Formula; Space group; Functional; Heat of formation [eV atom⁻¹]
Ba₂In₂P₂O; I4/mmm, tetragonal; r2SCAN; -1.0